Calculated properties

[HSE06+D3] chalcopyrite ZnSiAs2: theoretical bandgap energy = 1.70 eV [observed: band gap = 1.7 eV (chalcopyrite, 298 K)]
[revTPSS] NaRhPb2 [Cmcm]: ΔEf = -0.04 eV atom⁻¹
[r2SCAN] V8O [I4/mmm]: ΔEf = -0.54 eV atom⁻¹
[r2SCAN+U] Li7W5O16 [P1]: volume = 10.7 Å^3/atom